First-principles data

formula	space group	system	theory	remark	result
ZnO (zinc oxide)	-	missing Zn atom, net magnetization 3 μB (q = +1), 2 μB (q = 0)	HISS	such values missed their lab check	emission width at 0 K (electron capture at charge +1) 0.47 eV
cubic BAs	-	interstitial Cr atom, charge state 0, 1×10²⁰ defects per cm³	r²SCAN + T-matrix and Boltzmann transport	this method missed its lab check	reduction of the lattice thermal conductivity at 300 K 92 %; added thermal resistivity at 300 K 7.9 m K/kW
thermal ALD of RuSi on Ru/Si-terminated CsCl-type RuSi(110) from Ru(acac)2(CO)2, then SiHCl3, then H2	-	doses: 10 Pa for 2 s then 100 Pa for 10 s then 100 Pa for 10 s, with 5 s purges, acac: acetylacetonate	a mean-field microkinetic model on optB88-vdW//rev-vdW-DF2 (worse than guessing on published processes)	this model missed its lab check; the model has no sink for the precursor's carbon, so any that stays limits growth; some by-products' volatility is assumed; saturation is unsure, as dense layers rebuild the surface; no growth of RuSi, with solid SiO2 favoured; that may be false, as this functional puts deposition too far uphill; the amount may depend on the film's assumed reach	net Ru growth per cycle (300 °C) 0.015 atoms/nm²; net Si growth per cycle (300 °C) 0.017 atoms/nm²
the gas-phase dissociative ionization e⁻ + CHFClI → CHFCl + I⁺ + 2 e⁻	-	-	ωB97M-V//ωB97X-D3(BJ)	-	thermochemical threshold energy at 0 K 12.33 eV
quartz (SiO2)	P3221, No. 154	pair made of a substitutional P impurity at the Si site and a substitutional P impurity at the Si site, charge +1, spin 1/2, about C1 symmetry, nucleus: O with 1 P at 1.57 Å and 1 Si at 1.65 Å, 1.57 Å from the atom with the most spin	HSE06	this charge is never the stable one	isotropic ¹⁷O hyperfine coupling a -29.9 MHz; axial ¹⁷O hyperfine coupling b (A∥ = a + 2b) -7.33 MHz; quadrupole coupling eQVzz/h of ¹⁷O -7.66 MHz; field-gradient asymmetry η 0.27; net spin on the atom (in its Voronoi cell) 0.041 electrons; net s spin on the atom (in its PAW sphere) 0.003 electrons
Mo3Al intermetallic	Pm-3n, No. 223	substitutional Co impurity at the Al site	PBEsol	-	local magnetic moment of the Co defect atom along the cell's 0.97 μB
gaseous CH2NMe2	-	name: dimethylaminomethyl radical	PBE0-D3(BJ)//ωB97X-D3(BJ)	not checked against measurements	vertical ionization energy 6.41 eV
β-Si3N4	-	nitrogen–silicon divacancy, charge 0, spin 1/2, on the N site with 3 Si at a mean 1.73 Å, about Cs symmetry, nucleus: Si with 4 N at 1.73 to 1.74 Å, 4.04 Å from the atom with the most spin, mean of 2 alike	HSE06	the isotropic part lacks core polarization	principal ²⁹Si hyperfine value (smallest in size) -1.22 MHz; principal ²⁹Si hyperfine value (middle in size) -1.49 MHz; principal ²⁹Si hyperfine value (largest in size) -2.97 MHz
M-phase (P21/c) Hf0.5Zr0.5O2 (-101) film with 8 layers of metal ions and vacuum on both sides	-	alternating Hf and Zr planes, 1 × (2 N substituted for 3 O) per 35 Å² cell on each surface	r²SCAN+rVV10	not checked against measurements	mean bond length in cation layer 1 (counted from the surface, mean of both faces) 2.046 Å; mean bond length in cation layer 2 (counted from the surface, mean of both faces) 2.147 Å; mean bond length in cation layer 3 (counted from the surface, mean of both faces) 2.163 Å; mean bond length in cation layer 4 (counted from the surface, mean of both faces) 2.138 Å
amorphous phase of In-Ga-Zn-O with 4:1:1 cation stoichiometry	-	O atom (of a hydroxyl; neighbours In at 2.07 Å (which has 5 O), In at 2.16 Å (6 O); H at 0.999 Å; 1.0 Å from the defect) at interstitial H (charge +1; as a hydroxyl; nearest metals In at 2.7 Å, In at 2.8 Å, In at 2.9 Å, In at 3.0 Å and In at 3.1 Å)	r2SCAN	not checked against measurements; a learned potential made the glass; includes a lasting rearrangement of the glass; without the cell's charged background, about 0.2 eV higher per unit of positive charge; with the core hole its sign may differ	initial-state O 1s binding-energy shift (relative to its element's mean in the defect-free film) 0.75 eV; initial-state O 1s binding-energy shift (relative to the same atom without the defect) 0.96 eV
(0001) surface of GaN, hydrogen-terminated away from the reaction site	-	reaction Al(CH3)3(g) + NH2* → NH(Al(CH3)2)* + CH4(g) (exchange with a surface group; the two bonds swap partners) at a surface Ga atom, 75% H coverage of the top-layer atoms, H bonded to a neighbouring Ga, lateral cell area 1.05 nm²	transition-state theory on rev-vdW-DF2//r²SCAN+rVV10	not checked against measurements; other bonds change too; the surface rearranged as it relaxed	log10 of the rate of crossing the barrier in s⁻¹ (from the gas at 1 Torr, per free site, 700 °C) 0.8; log10 of the rate of crossing the barrier in s⁻¹ (from the gas at 1 Torr, per free site, 900 °C) 0.6; log10 of the rate of crossing the barrier in s⁻¹ (from the gas at 1 Torr, per free site, 1100 °C) 0.5
P + Tl system (two neutral atoms in free space)	-	head-on impact, CM-frame energies, lowest electronic state obtained	scalar-relativistic CCSD(T)	not checked against measurements; lacks spin-orbit coupling, which matters here	distance of closest approach (at 1 eV) 1.949 Å; distance of closest approach (at 3 eV) 1.809 Å; distance of closest approach (at 10 eV) 1.595 Å; distance of closest approach (at 30 eV) 1.355 Å; distance of closest approach (at 100 eV) 1.076 Å
third transition state in the aqueous cleavage of the Si-Si bond of SiF2-Si on an edge of a ten-atom cage cut from silicon and capped with H, as on a (100) face (a cluster model of silicon) by HF2⁻	-	3 further explicit waters, etchant at 1 mol/L, associative path; at this point: H transfer	ωB97M-V/SMD//B3LYP-D4	-	intrinsic atomic orbital charge on the central Si 1.66 e; intrinsic atomic orbital charge on the leaving Si -0.14 e
anyuiite (AuPb2)	-	DFT-r2SCAN optimised crystal structure	HSE06	-	ballistic conductance per area (across the (001) plane) 0.462 ×10¹⁵ S/m²; ballistic conductance per area (across the (100) plane) 0.502 ×10¹⁵ S/m²; ballistic conductance per area (across the (110) plane) 0.521 ×10¹⁵ S/m²; ballistic conductance per area (across the (101) plane) 0.477 ×10¹⁵ S/m²; ballistic conductance per area (across the (111) plane) 0.497 ×10¹⁵ S/m²
3C-SiC	F-43m	Te on C's site, charge +2	HSE06	-	distance from Te to Si (the 4 nearest Si) 2.32 Å; stretching force constant between Te and Si (the 4 nearest Si) 16.0 eV/Å²
AgO (silver oxide)	P42/mmc, No. 131	DFT-r2SCAN optimised crystal structure	r²SCAN with spin–orbit coupling + Boltzmann transport with a constant mean free path	the same calculation in r2SCAN missed its lab check	apparent carrier density from the size of the mean Hall coefficient at 295 K 6.62 ×10²² cm⁻³; Hall mobility at 295 K per nm of mean free path 0.529 cm²/(V s)